Calculated properties

crystal; case; functional; remark; result
free-standing ZrO2 slab (parent phase: polar orthorhombic Pca21, orientation: (100), cation layers: 2); bulk polarization along c, pristine surfaces; r2SCAN+rVV10; "not checked against measurements; the film left that phase as it relaxed, and what it became depends on the search"; spacing between cation layers 1 and 2 (counted from the surface, mean of both faces) 2.673 Å
unsupported 6-cation-layer HfO2 (001) slab cleaved from the monoclinic P21/c phase; 2 N substituted for 3 O, 1× per 26 Å² surface cell on each side; r2SCAN+rVV10; not checked against measurements; "spacing between cation layers 1 and 2 (counted from the surface, mean of both faces) 2.406 Å; spacing between cation layers 2 and 3 (counted from the surface, mean of both faces) 2.599 Å; spacing between cation layers 3 and 4 (counted from the surface, mean of both faces) 2.619 Å"
unsupported 8-cation-layer Hf0.5Zr0.5O2 (-111) slab cleaved from the monoclinic P21/c phase; layer-by-layer Hf/Zr alternation, 4 O per surface exchanged for F (2 F per O) in a 44 Å² cell; r2SCAN+rVV10; not checked against measurements; "spacing between cation layers 1 and 2 (counted from the face with the higher vacuum level) 3.271 Å; spacing between cation layers 2 and 3 (counted from the face with the higher vacuum level) 3.144 Å; spacing between cation layers 3 and 4 (counted from the face with the higher vacuum level) 3.149 Å; spacing between cation layers 4 and 5 (counted from the face with the higher vacuum level) 3.147 Å; spacing between cation layers 5 and 6 (counted from the face with the higher vacuum level) 3.151 Å; spacing between cation layers 6 and 7 (counted from the face with the higher vacuum level) 3.151 Å"